Simulation summary

When an O–P defect pair (O_C–P_Si) in 4H-SiC (4H polytype, charge +2, spin 1/2, on the hexagonal site of C and the quasi-cubic site of Si, about Cs symmetry, nucleus: C with 1 P at 1.78 Å and 3 Si at 1.91 to 1.93 Å, 1.78 Å from the atom with the most spin, mean of 3 alike) is calculated with DD-PBE0 on HSE06 geometries, the carbon-13 contact hyperfine coupling is 6.02 MHz, the axial component b of the carbon-13 hyperfine tensor (A∥ = a + 2b) is 6.68 MHz and the Voronoi spin population of the atom is 0.061 electrons.